First-principles data

rhombohedral RbK₂BiCl₆ (rubidium potassium bismuth chloride) [R3] | r2SCAN shifted to the HSE06 gap with spin–orbit coupling | ordinary refractive index at 589 nm: 1.79 | index of refraction for c-polarized light (589 nm): 1.78
tetragonal MnTiMoO₆ (manganese titanium molybdenum oxide) [P4₂nm] | r2SCAN+U shifted to the HSE06 gap | ordinary refractive index at 589 nm: 3.15 | index of refraction for c-polarized light (589 nm): 2.20
tetragonal FeNiPd₆ intermetallic [P4/mmm] | r²SCAN | net spin moment: 0.79 μ_B/atom
trigonal Ba₃InSn₂O₉ (barium indium tin oxide) [P-3m1] | r²SCAN | g(EF): 0.44 per eV per atom
trigonal TiNi₃Zn₂ intermetallic [P-3m1] | r²SCAN | g(EF): 0.53 per eV per atom
monoclinic BiCu₂Te₃ (bismuth copper telluride) [Cc] | r2SCAN+rVV10 | principal EFG component Vzz at the Bi site: -9.59 ×10²¹ V/m² | Bi quadrupolar asymmetry parameter ηQ: 0.57 | magnitude of the Bi quadrupole coupling constant: 97.8 MHz | frequency of the uppermost Bi NQR line: 15.9 MHz
rhombohedral CH₃O₃PPb [R-3] | r2SCAN+rVV10 shifted to the HSE06 gap | E_onset (direct absorption, α = 1/μm): 5.65 eV | calculated blueshift of the absorption onset from the bandgap: 0.35 eV | E_onset (direct absorption, α = 10/μm): 6.04 eV | α_dir(589 nm): 0.00 per μm | theoretical maximum power conversion efficiency of a 0.5 μm thick solar cell from direct absorption: 0.0 %
orthorhombic SrCa₂Ga intermetallic [Cmcm] | r²SCAN | g(EF): 0.34 per eV per atom
tetragonal Ta₂Ru₅CuB₂ (tantalum ruthenium copper boride) [P4/mbm] | r²SCAN | resistivity × MFP, worst axis: 23.6 ×10⁻¹⁶ Ω m²
trigonal BiHfTaO₆ (bismuth hafnium tantalum oxide) [P-31c] | r2SCAN shifted to the HSE06 gap | long-wavelength index of refraction: 2.21 | clamped-ion dielectric permittivity ε(∞): 4.88 | n(589 nm): 2.28 | zero-frequency electronic birefringence Δn(0): 0.058 | birefringence value (Δn) at λ = 589 nm: 0.054 | Abbe no.: 23
triclinic C₆H₁₆N₂O₇P₂Zn [P-1] | r2SCAN+rVV10 | density of states effective mass for electrons: 1.6 m_0 | effective DOS Nc (T = 300 K): 5.1e+19 per cm³ | energy difference between the first and second conduction bands: 0.44 eV | hole effective mass: 4.5 m_0 | hole density-of-states effective mass: 3.8 m_0 | effective valence band density of states (300 K): 1.8e+20 per cm³
BaCa3Pd [I4mm] | r2SCAN+rVV10 | mean atoms-in-molecules (AIM) charge on Ba: 0.76 e | mean atoms-in-molecules (AIM) charge on Ca: 0.76 e | mean atoms-in-molecules (AIM) charge on Pd: -3.05 e